First-principles data

S-for-Co substitution at the B20 CoSi(001)‖bcc-Ta(110) coincidence interface (solute on the most open Co site, 1.15 nm² per solute atom, 6:15 surface-cell match, 1° rotation, Ta strain 2.7% and -3.2%) was studied in r²SCAN (remark: not checked against measurements; an idealized interface, with no sites tried inside the Ta; r2SCAN probably overstates its magnetism; a lower, rearranged form isn't counted; the host has moments that may be an artifact; the interface was relaxed in a higher electronic state; the solute relaxes over 1 Å off that site), where its energy of the segregated solute minus that of the solute on a substitutional site in bulk CoSi equals -3.68 eV.

Within RPBE//rev-vdW-DF2, chd adsorbed on Rh(111) precovered with 1.3 hfac per nm² (1.57 nm² cell, chd: 1,3-cyclohexadiene, hfac: hexafluoroacetylacetonate) (remark: the same calculation in rev-vdW-DF2 missed its lab check on clean surfaces; the clean surface's cell may differ in width) is found to have a ΔΔE_ads vs. clean surface (positive = weaker binding) of -0.04 eV.

Within HSE06-D3(BJ)//r2SCAN+rVV10, the ligand transfer F* + B(CH3)3 → CH3* + BF(CH3)2, which hands CH3 to a top Al atom (originally bonded to 3 O and 3 F) on fluorinated α-Al2O3(0001), with 15.3 F per nm² (1.37 nm² cell) (remark: not checked against measurements; a surface atom is also pulled from its site) is found to have an energy of reaction from the isolated reactants to the adsorbed products, without desorption of 1.99 eV.

A free-standing (112) nanofilm (thickness 0.23 nm) of intermetallic Al3Hf (space group I4/mmm, No. 139) (D0_22 structure, 1 atomic layer thick) was studied in PBEsol + non-self-consistent spin-orbit coupling on rescaled r2SCAN geometries (remark: the relaxation wasn't fully converged; functionals differ widely on its moments; run without spin, though it may be magnetic), where its density of states at the Fermi level equals 1.28 states/(eV atom).